First-principles data

* Mo₃Si (Pm3̄n), Cl randomly substituted for Mo, 8% of Mo sites, equivalent to 6.2 per 100 total lattice sites: PBEsol (remark: many defects may have changed form on relaxing) typical distance from Cl to the nearest Cl 3.27 Å, typical distance from Cl to the nearest Si 2.52 Å, typical distance from Cl to the nearest Mo 2.40 Å, typical distance from Si to the nearest Si 4.01 Å, typical distance from Si to the nearest Mo 2.62 Å, typical distance from Mo to the nearest Mo 2.44 Å